{"formula": "a-HfO2 with an OH site density of 6.7 sites/nm²", "case": "reaction MoCl5 → MoCl4* + Cl* at a full inhibitor layer of acetylacetone (enol) (bound by Hacac + OH* → C5H7O2* + H2O; 3.3 per nm²), in-plane cell area 1.19 nm², pressure of the gas 10 Pa", "xc": "transition-state theory on optB88-vdW//r2SCAN+rVV10", "remark": "not checked against measurements; an electron may have moved between the precursor and the surface; from a constrained structure, not a true saddle; in the adsorbed product the ligand only bridges to the surface; one patch of a glass that a learned potential made; the adsorbed precursor is ionized, so this holds only at about one per cell; the product can fall back, so it assumes a further step that takes 1 s; the top may be a constrained point on the way into the layer; the top of the way in, as none of the reaction's own was located; with estimated vibrations", "base-10 logarithm of the per-site net rate in s⁻¹ at 250 °C, assuming no competing reactions": -18.7, "base-10 logarithm of the per-site net rate in s⁻¹ at 400 °C, assuming no competing reactions": -17.6, "base-10 logarithm of the per-site net rate in s⁻¹ at 550 °C, assuming no competing reactions": -16.9}